Simulation summary

Calculations on C on O's site with added H near the interface of amorphous HfO2 on amorphous InGa3Zn2O8 (0.1 Å into the amorphous HfO2 from interface 1) with TASK (remark: one site in one model; the glass itself may hold the carrier; the passivant doesn't stay bonded at the defect; includes a wider rearrangement of the stack; its depth differs with its charge; the same calculation in HSE06 missed its lab check) yield a +7/+5 trap level above the valence band edge of amorphous InGa3Zn2O8 of 1.72 eV.

Calculations on N replacing O near the interface of an amorphous Al2O3 layer on amorphous InGa3Zn2O8 (distance to interface 1 = 0.7 Å, in a-Al2O3, Al coordination number 3) with HISS (remark: one site in one model; a metastable level in HSE06; includes a wider rearrangement of the stack; not converged with the cell's size; the same calculation in HSE06 missed its lab check) yield a +2/+1 trap level above the valence band edge of amorphous InGa3Zn2O8 of 1.67 eV.